Simulation summary

crystal & system & theory & remark & result \\
\hline
interstitial O near the interface of amorphous Al2O3 on amorphous InGa3Zn2O8 & 2.2 Å into the amorphous InGa3Zn2O8 from interface 1, bonded to 1 Al + 1 In + 1 Zn at charge +2, bonded to 2 Al + 1 Ga + 1 Zn at charge -2 & TASK & one site in one model; the glass itself may hold the carrier; includes a wider rearrangement of the stack; the defect moves or rebonds away from this site; not converged with the cell's size; the same calculation in HSE06 missed its lab check & transition level above valence band of amorphous InGa3Zn2O8 (+2/0) 0.54 eV \\
In substituting for Hf near the a-HfO$_{2}$/a-InGa$_{3}$Zn$_{2}$O$_{8}$ interface & distance to interface 1 = 1.5 Å, in a-HfO$_{2}$, O coordination number 5 & HSE06 hybrid DFT & one site in one model; the glass itself may hold the carrier; this method missed its lab check & transition level above valence band of amorphous InGa3Zn2O8 (0/-1) 0.73 eV; transition level below conduction band of amorphous InGa3Zn2O8 (0/-1) 2.13 eV; transition level above valence band of amorphous HfO2 (0/-1) 0.18 eV; transition level below conduction band of amorphous HfO2 (0/-1) 5.37 eV \\